Calculated properties

* Hf<sub>2</sub>NiCu<sub>3</sub>Ga<sub>2</sub>(11-20) (P3m1, No. 156), thickness t = 6.2 Å: MACE-MPA-0 (machine-learned potential) specific surface energy 1.50 J/m^2